Calculated properties

crystal, space group, case, theory, remark, result
diamond (C), -, "Ni at a substitutional site, charge 0, spin 1, about C3v symmetry, nucleus: C with 4 C at 1.53 to 1.55 Å, 3.85 Å from the atom with the most spin, mean of 3 alike", r²SCAN on HSE06 geometries, in a test radical the isotropic part was over 25% off the all-electron value, isotropic ¹³C hyperfine coupling constant 8.51 MHz; b(¹³C) (where A∥ = a + 2b) 1.27 MHz
4H-SiC, P63mc, "Cd on Si's site, 4H polytype, charge +1, spin 3/2, on the hexagonal site of Si, about C3v symmetry, nucleus: C with 4 Si at 1.88 to 1.89 Å, 2.88 Å from the atom with the most spin, mean of 3 alike, the higher in isotropic coupling's size of 2 such", hybrid DFT (HSE06), -, isotropic ¹³C hyperfine coupling constant 3.83 MHz; b(¹³C) (where A∥ = a + 2b) 1.71 MHz; net spin within the atom's Voronoi cell 0.045 electrons; s contribution to the site's PAW-sphere spin magnetisation 0.002 electrons; integrated p spin density inside the atomic PAW sphere 0.027 electrons